Computed values

Crystal	Space group	Case	Functional	Remark	Result	observed
AuCu3-type YIn3	Pm-3m	(111) surface, 7.9 Å film	PBEsol	-	E_vac − EF 3.99 eV	-
intermetallic YMnAl	#129	(1 0 0) face, t_film = 4.2 Å	PBEsol	doubtful	average nearest-neighbor distance 2.370 Å; vertical distance between the film's topmost and bottommost nuclei 2.530 Å; min. internuclear distance 2.291 Å	-
strontium cerium oxide (SrCeO3)	#156	-	PBE	-	unit-cell edge length a 3.859 Å; lattice parameter c 6.077 Å; D_calc 5.842 g/cm3; average nearest-neighbor distance 2.307 Å; min. internuclear distance 2.145 Å	SrCeO3 (perovskite, Pnma): density = 5.854 g/cm³ (from unit-cell volume)
yttrium monoaluminate (YAlO3)	#155	Sn-for-Al substitution, 1 out of 8	r²SCAN+D3(BJ)-ATM	-	total spin magnetic moment of the cell 1 μB; largest single-site spin moment (m_max) 0.150 μB	-
ordered Ga0.5Al0.5As0.25Sb0.75	#8	-	HSE06	-	theoretical energy band gap 1.17 eV	-
intermetallic LiCu3	#139	(1 0 0) face, t_film = 3.6 Å	PBE	-	E_vac − EF 3.62 eV	-
ordered Mg0.2Zn0.8S0.2Se0.8	#160	-	PBEsol	-	unit-cell edge length a 3.977 Å; lattice parameter c 49.06 Å; D_calc 4.699 g/cm3; average nearest-neighbor distance 2.416 Å; min. internuclear distance 2.320 Å	-
ordered Sb2Se0.5S2.5	-	ultrathin sheet	PBE	-	average nearest-neighbor distance 2.731 Å; distance between the outermost atomic planes 6.683 Å; unit-cell edge length a 3.945 Å; unit-cell parameter b 6.835 Å; average nearest-neighbor distance around Se (CN = 3) 2.967 Å; average nearest-neighbor distance around S (CN = 3) 2.732 Å	-
tantalum niobium molybdenum arsenide TaNb2MoAs8	#8	-	PET-OMAD-S (machine-learned potential)	-	E_form -0.50 eV/atom	-
zinc telluride (ZnTe)	#186	neutral Zn monovacancy (site 2 of 2), supercell of 32 atoms, under tellurium-rich conditions	r2SCAN	doubtful: it includes the strain energy of another functional's geometry	E_f 1.28 eV	-
indium aluminum oxide InAlO3	#194	-	HSE03	-	theoretical maximum gap around the Fermi energy 3.513 eV; theoretical E_LUMO − E_HOMO 3.513 eV	-
boron nitride (BN)	-	Ge-for-B substitution in a sheet, 1 out of 16	PBEsol	doubtful	CBM depth below vacuum 4.24 eV	-
Ag4BrCl3	Pm-3m	-	HSE06	doubtful: it includes the strain energy of another functional's geometry	ΔE_mix vs. Fm-3m AgCl and Fm-3m AgBr 3.782 meV/atom	-
WMoSSe3	P3m1	neutral Se-on-W antisite, 24-atom cell, from the pure elements	PET-MAD-S 1.6 (machine-learned potential)	doubtful: it includes the strain energy of another functional's geometry	E_f 5.56 eV	-
ordered In0.25Al0.75N	#156	neutral Al monovacancy (site 2 of 3), 32 atoms per supercell	HSE06	-	theoretical maximum gap around the Fermi energy 0.664 eV; theoretical E_LUMO − E_HOMO 0.518 eV; total spin magnetic moment of the cell 3 μB; largest single-site spin moment (m_max) 0.562 μB	-
ScGeSbTe4	#160	ultrathin sheet, layer number N = 1	rev-vdW-DF2	-	cleavage energy Ecl 0.33 J/m^2	-